Simulation summary

| crystal | space group | case | functional | remark | substitution energy E_sub [eV] |
|---|---|---|---|---|---|
| In6AlSb7 | Cm | Ge substituting for In (site 4 of 6), 1 in 18 | r2SCAN | doubtful | 1.31 |
| GeSiC₃ | Cm | P atom occupying a C lattice site (PC) (site 6 of 6), 1 in 18 | SevenNet-l3i5 (machine-learned potential) | - | -0.87 |
| AlZnLa₃S₇ | P6₃ | Ca atom occupying a La lattice site (CaLa), 1 in 12 | PBEsol | - | 2.34 |
| Zn₄Y₃Mg | R-3m | Mn atom occupying a Mg lattice site (MnMg), 1 in 4 | r2SCAN | - | 0.55 |
| AlYCO | P6₃mc | N atom occupying a C lattice site (NC), 1 in 8 | HSE06 | - | -0.80 |
| Cu₃Sr₂O₅ | Cmmm | Rb atom occupying a Sr lattice site (RbSr), 1 in 8 | PBEsol | - | 3.90 |
| SnPbTe₂ | Amm2 | Al atom occupying a Sn lattice site (AlSn), 1 in 6 | optB88-vdW | - | 0.32 |
| CuGa5Te8 | C2 | Se substituting for Te (site 1 of 4), 1 in 24 | LDA | doubtful: it includes the strain energy of another functional's geometry | -0.38 |
| cubic La₂O₃ | Ia-3 | Na atom occupying a La lattice site (NaLa) (site 1 of 2), 1 in 16 | SevenNet-0 (machine-learned potential) | - | 7.49 |
| Ga₃RuSc | Pm-3m | Cd atom occupying a Ga lattice site (CdGa) (14-fold site), 1 in 18 | MS-PBEl | doubtful: it includes the strain energy of another functional's geometry | 0.27 |
| NiRb₂Br₄Cl₂ | I4/mmm | Co atom occupying a Ni lattice site (CoNi), 1 in 4 | SevenNet-0 (machine-learned potential) | - | -0.05 |
| MgSc₂CSn | P2/m | Zn atom occupying a Mg lattice site (ZnMg), 1 in 6 | r2SCAN | - | 0.70 |
| MnTe | I-4m2 | Sb atom occupying a Te lattice site (SbTe), 1 in 16 | PBEsol | - | 1.59 |
| SnNi₃ | I4/mmm | Bi atom occupying a Sn lattice site (BiSn), 1 in 8 | LDA | doubtful: it includes the strain energy of another functional's geometry | 1.33 |
| MnAl | P4/mmm | Pt substituting for Al, 1 in 16 | PET-OMat-S (machine-learned potential) | - | -0.13 |
| NiAs-type TiSe | - | I atom occupying a Se lattice site (ISe), 1 in 18 | HSE06 | - | 2.57 |